Simulation summary

r²SCAN+rVV10 run on BiB2Se6 (P2/c) finished: density = 4.52 g/cm³, energy above competing phases = 38 meV/atom, cohesive energy = 3.68 eV/atom
r²SCAN run on manganese monosilicide (P4/mmm, tetragonal) finished: density = 6.20 g/cm³, cohesive energy = 4.11 eV/atom, states at Fermi level = 0.511 per eV per atom [measured: MnSi (cubic, P213): density 5.9 g/cm³]
r²SCAN run on IrHfBa₂O₆ (P6₃/mmc, hexagonal) finished: density = 8.55 g/cm³, energy above competing phases = 9 meV/atom, cohesive energy = 6.21 eV/atom, states at Fermi level = 0.21 per eV per atom
r²SCAN+rVV10 run on Mn₂Nb (I4/mmm, tetragonal), spin-restricted finished: density = 8.64 g/cm³, cohesive energy = 4.29 eV/atom, states at Fermi level = 0.867 per eV per atom
r²SCAN run on TiTa3N6 (Cmm2) finished: density = 11.13 g/cm³, energy above competing phases = 149 meV/atom, cohesive energy = 6.99 eV/atom, states at Fermi level = 0.16 per eV per atom
r²SCAN+rVV10 run on SnGaO₂ (P3̄, trigonal) finished: density = 5.61 g/cm³, energy above competing phases = 111 meV/atom, cohesive energy = 4.65 eV/atom, states at Fermi level = 0.01 per eV per atom
r²SCAN run on Nb3O5 (P-1), no spin finished: density = 5.70 g/cm³, cohesive energy = 6.84 eV/atom, states at Fermi level = 0.234 per eV per atom
r²SCAN run on V₂Hf₃O₈ (P2/m, monoclinic) finished: density = 8.32 g/cm³, cohesive energy = 7.16 eV/atom, states at Fermi level = 0.053 per eV per atom